| Compound | Symmetry | Method | Result |
|---|---|---|---|
| VTc | Pm-3m | r²SCAN | interband ε2 (0.5 eV) 42; interband ε2 (0.75 eV) 110; interband ε2 (1 eV) 73; interband ε2 (1.25 eV) 39; interband ε2 (1.5 eV) 27; interband ε2 (2 eV) 29 |
| UAu$_{2}$ | P6/mmm | r²SCAN | interband ε2 (0.5 eV) 54; interband ε2 (0.75 eV) 60; interband ε2 (1 eV) 51; interband ε2 (1.25 eV) 40; interband ε2 (1.5 eV) 30; interband ε2 (2 eV) 20 |
| HfCu$_{6}$Ga$_{6}$ | Immm | r²SCAN | interband ε2 (0.5 eV) 83; interband ε2 (0.75 eV) 43; interband ε2 (1 eV) 34; interband ε2 (1.25 eV) 29; interband ε2 (1.5 eV) 27; interband ε2 (2 eV) 23 |
| CrReO$_{4}$ | C2/m | r2SCAN+U | interband ε2 (3 eV) 3.9; interband ε2 (5 eV) 4.4 |
| MgAg$_{2}$Ge | P4/mmm | r²SCAN | interband ε2 (0.5 eV) 42; interband ε2 (0.75 eV) 14; interband ε2 (1 eV) 6.4; interband ε2 (1.25 eV) 6.7; interband ε2 (1.5 eV) 14; interband ε2 (2 eV) 18 |
| MgAg$_{3}$Zn$_{4}$ | Immm | r²SCAN | interband ε2 (3 eV) 8.1; interband ε2 (5 eV) 2.5 |
| Pd$_{3}$PtCu$_{4}$ | P4/mmm | r²SCAN | interband ε2 (3 eV) 11; interband ε2 (5 eV) 5.7 |
| Ca$_{3}$Mg$_{2}$Al | Cmmm | r²SCAN | interband ε2 (3 eV) 6.6; interband ε2 (5 eV) 2.1 |
| Mg$_{2}$GaAl$_{9}$ | P4/mmm | r²SCAN | interband ε2 (3 eV) 6.6; interband ε2 (5 eV) 1.3 |
| Ca$_{3}$Rh$_{2}$Sn$_{7}$ | Cmmm | r²SCAN | interband ε2 (0.5 eV) 88; interband ε2 (0.75 eV) 39; interband ε2 (1 eV) 32; interband ε2 (1.25 eV) 23; interband ε2 (1.5 eV) 22; interband ε2 (2 eV) 13 |
| Ta$_{4}$NbRu | P4/mmm | r²SCAN | interband ε2 (3 eV) 18; interband ε2 (5 eV) 16 |
| Ca2Ag4ZnAl3 | P-4m2 | r²SCAN | interband ε2 (0.5 eV) 74; interband ε2 (0.75 eV) 40; interband ε2 (1 eV) 22; interband ε2 (1.25 eV) 21; interband ε2 (1.5 eV) 17; interband ε2 (2 eV) 9.1 |